compound	symmetry	case	method	remark	highest Γ-point phonon frequency [cm-1]
Sr2CN2F2	P-3m1	+0.5% uniaxial strain along [1-100]	PBEsol	without LO-TO splitting	2099